formula  case  method  remark  result
reaction Ru(dmpd)2* → Ru(dmpd)* + dmpd* on Ru(0001) precovered with 5.0 O per nm²  1.59 nm² cell, dmpd: 2,4-dimethylpentadienyl  RPBE//rev-vdW-DF2  the clean surface's value is doubtful; the clean surface was searched harder than the layer; DFT didn't follow the whole path; it binds differently on the clean surface  ETS(covered) − ETS(clean), both relative to the gas phase 1.01 eV
hydroxylated β-Ga2O3(010) with 5.8 terminal and 5.8 bridging OH/nm²  reaction O-H* + AlMe3 → O-AlMe2* + CH4 (first ligand exchange), 1.37 nm² cell  transition-state theory on RPBE//r²SCAN+rVV10  r2SCAN+rVV10 missed its lab check on barriers  log₁₀ of the first-order rate constant for reaction from the adsorbed state, in s⁻¹, at 100 °C 7.3; log₁₀ of the first-order rate constant for reaction from the adsorbed state, in s⁻¹, at 200 °C 8.6; log₁₀ of the first-order rate constant for reaction from the adsorbed state, in s⁻¹, at 300 °C 9.4; log₁₀ of the first-order rate constant for reaction from the adsorbed state, in s⁻¹, at 400 °C 9.9
Si0.75Ge0.25(001)-(2×1) with all other surface sites capped by H  band of the umbrella of SiH3 bonded to Si (2 modes per cell) at the reacting site after the step Si2H6(g) → SiH3* + SiH3* (at the two atoms of one dimer (bare Si and bare Si)), 2.4 nm² cell  PBEsol  not checked against measurements; the product may have lower forms  IR intensity per cell with the field normal to the surface 170 km/mol
(0001) face of beta-Si3N4 carrying 6.0 NH2 and 6.0 NH groups per square nanometer  etch step (*N)2(*NH)SiBr + HCl(g) → (*N)2SiBrCl···*NH2 (HCl adding across the Si-N back bond (to *NH)), 1.50 nm² cell  r²SCAN+rVV10  other bonds change too  zero-point energy correction to the reaction energy relative to the separated reactants 0.16 eV